1. La4Y2O9 (space group R3), -0.5% biaxial strain in the (0001) plane: DFT (PBEsol) (remark: without LO-TO splitting) highest Γ-point phonon frequency 548 1/cm